Simulation summary

Task: estimate the DFT (PBEsol) result for the point defect Al_Si (next to 5 Hf, 3 Pd and 1 Si) in Hf2PdSi2 (C2/m) (1 out of 12).
Answer: substitution energy 0.8 eV

Q: What does rVV10 give for Zr2Mo6S15Cl (P1)?
A: The DOS within ~0.4 eV of E_F is 0.281 states/eV per atom.